Simulation summary

According to hybrid DFT (HSE06), Ag2HgGeS4 (space group I-42m) has a formation enthalpy of -0.3 eV atom⁻¹.